First-principles data

RPBE run on perovskite CaIrO3(010) surface, slab: large finished: NH3 adsorption energy (RPBE) = -1.28 eV
RPBE run on Pb5Ta3O12F(0001) surface [P63/m] (remark: relaxed again to a volume 10% larger than its try's) finished: NH3 adsorption energy (RPBE) = -0.35 eV